With DFT-r2SCAN, we obtain for rhombohedral lithium bismuthate (LiBiO3) [R-3c, rhombohedral] (P = 2.5 GPa) an electron effective mass m* of 0.56 m₀.

Calculations on monoclinic GeSiN2O [P21, monoclinic] (-1.2% biaxial strain parallel to (001)) with DFT-PBE yield an electron effective mass m* of 0.43 m₀.

With PBE+D3, we obtain for rhombohedral In2AlGaO6 [R3, rhombohedral] (-1% biaxial strain parallel to (0001)) an electron effective mass m* of 0.22 m₀.

Calculations on a nanosheet of GaGe2SbS5 (using the ScGe2SbS5 cell parameters) with DFT-PBE yield an electron effective mass m* of 0.18 m₀.

Calculations on 2H-lead iodide (-1.2% biaxial strain parallel to (0001)) with PBE+D3(BJ) yield an electron effective mass m* of 0.31 m₀.

With SCAN, we obtain for tetragonal Ba2TiSnO6 [P4/mmm, tetragonal] (uniaxial strain ε = +2.4% along [001]) an electron effective mass m* of 0.39 m₀.

Calculations on HfWO5 [Pmn21] with DFT-PBE yield an electron effective mass m* of 0.76 m₀.

Calculations on La4YLuO9 [Cm] (+1% biaxial strain in the (100) plane, other dimensions held) with DFT-PBEsol yield an electron effective mass m* of 1.31 m₀.

Calculations on Ga3Al2Sb2As3 [Imm2] with mBJ yield an electron effective mass m* of 0.09 m₀.

With DFT-PBE, we obtain for rhombohedral Li2TaNbO6 [R3, rhombohedral] (uniaxial strain ε = +1% along [0001]) (remark: doubtful) an electron effective mass m* of 1.42 m₀.

Calculations on cubic BaZrO3 [Pm-3m] (-2.4% uniaxial strain along [110]) with DFT-r2SCAN yield an electron effective mass m* of 0.49 m₀.

With GLLB-SC, we obtain for monoclinic ZrWO5 [Pm, monoclinic] (+2% biaxial strain in (001), no Poisson relaxation) (remark: doubtful) an electron effective mass m* of 0.85 m₀.